Calculated properties

At the r2SCAN level, Mg₂Ag₄Zn₅ [Fmmm] shows a formation energy per atom of -0.04 eV atom⁻¹.
At the r2SCAN + SOC level, TiP2Se6 [R3] shows a spin splitting ΔEVB of 55 meV and a conduction-band spin splitting of 12 meV.
At the r2SCAN level, Ca₂CoAl₄Ge₂ [I4/mmm] shows an average Bader charge of Ca of 1.32 e, an average Bader charge of Co of -4.13 e, an average Bader charge of Al of 1.53 e and an average Bader charge of Ge of -2.33 e.
According to r2SCAN, Ni₂BiTe [Pbcm] has a mean Bader atomic volume of nickel of 13.0 Å³, a mean Bader atomic volume of bismuth of 24.6 Å³ and a mean Bader atomic volume of tellurium of 24.2 Å³.
At the r2SCAN level, Ba₂ScPt₇As₃ [I-4m2] shows a C11 of 179 GPa, a C12 of 73.3 GPa, a C13 of 107 GPa, a C33 of 178 GPa, a C44 of 67.6 GPa and a C66 of 14.2 GPa.
At the r2SCAN level, Sc₆GaAs₂Se₃ [C2/m] shows an ε′(633 nm) of 3.7 and an imaginary part of the dielectric constant at a wavelength of 633 nm of 10.
At the r2SCAN+rVV10 level, C₃₀H₂₄N₁₀O₂ [P-1] shows an electron DOS effective mass of 4.4 m₀, a NC (300 K) of 2.3e+20 per cm³, an energy separation between the two lowest conduction bands of 0.16 eV, a valence band DOS mass of 19 m₀, a valence-band effective DOS at 300 K of 2.1e+21 per cm³ and a ΔE(VB1–VB2) of 1.07 eV.
At the r2SCAN+rVV10 level, K₂VTe₃ [P-1] shows a magnetic moment of 0.00 μ_B/atom.